Simulation summary

compound & space group & system & functional & result \\
\hline
PbBi2TiO6 & R3 & +2% biaxial strain in the (0001) plane & LDA+U & electron effective mass 0.71 electron masses \\
Ni2InSb & P21 & at 8 GPa & LDA & volume 14.8 Å³ per atom \\